Computed values

[HSE06] V2Pb (I4/mmm) (remark: without LO-TO splitting): highest-frequency Γ mode without LO–TO splitting = 280 cm⁻¹
[r2SCAN+SOC] CaInSeS (R3m): ΔE_f = -1.33 eV atom⁻¹
[r2SCAN] Ag4Zn2Ga (Cmmm): mean atomic volume = 17.0 A^3/atom
[r2SCAN] Fr2NbOF5 (I4mm), uniaxial [100] strain of -1.5%: theoretical VBM–CBM gap = 5.03 eV
[optB88-vdW] MnFeInGa (Pmmm), -1% biaxial strain in the (010) plane: mean atomic volume = 14.8 A^3/atom
[HSE06] LaLu3O6 (Pmn2_1), ε_biax = +2% in the (100) plane, all other strains zero: theoretical min. direct gap = 4.019 eV
[MACE-MPA-0 (machine-learned potential)] Cu2GaIn3 (P-4m2): Hill-averaged shear modulus G_H = 18.06 GPa, Young's modulus E in the Hill approximation = 48.89 GPa, single-crystal elastic constant C11 = 80.53 GPa, single-crystal elastic constant C12 = 44.38 GPa, single-crystal elastic constant C13 = 41.95 GPa, single-crystal elastic constant C33 = 84.26 GPa
[LDA] GaGe2SbSe5 (P3m1): near-Fermi-level density of states (DOS, window half-width ≈ 0.2 eV) = 0.288 states/eV per atom
[r2SCAN] Be4Si3CN8 (C2), -3.6% uniaxial strain along [001], other dimensions held: frequency of the lowest Γ-point optical mode (negative values denote imaginary frequencies) = 194.3 cm⁻¹, mean clamped-ion dielectric constant = 4.272, direction-averaged n(0) = 2.067
[HSE06] AuCuIn4 (P4/mmm): near-Fermi-level density of states (DOS, window half-width ≈ 0.4 eV) = 0.291 states/eV per atom
[r2SCAN] HfTa3Rh4 (Cm), (001) biaxial strain, ε = +1.6%: near-Fermi-level density of states (DOS, window half-width ≈ 0.2 eV) = 0.789 states/eV per atom
[PBEsol+D3(BJ)] AgInSnTeSe3 (P1): direction-averaged hole mass m_h (harmonic mean) = 0.212 m_0
[AFQMC] cubic cadmium difluoride: bulk elastic modulus = 116 GPa [experiment: bulk modulus = 105.4 GPa (adiabatic)]
[LDA] half-Heusler MgPtSn: single-crystal elastic constant C44 = 37.34 GPa, Voigt-Reuss-Hill Poisson ratio ν_VRH = 0.351, isotropic aggregate V_P = 4.124 km s⁻¹, polycrystalline transverse sound velocity = 1.975 km s⁻¹, elastic-constant Debye temperature T_D = 242.8 K
[RPA@r2SCAN] ZnGa2GeO6 (P-3m1): ΔE_f = -1.81 eV atom⁻¹
[HSE06+BSE] AlB3N4 (Pm), uniaxial [001] strain of -1.5%: refractive index at 589 nm including excitonic effects = 2.344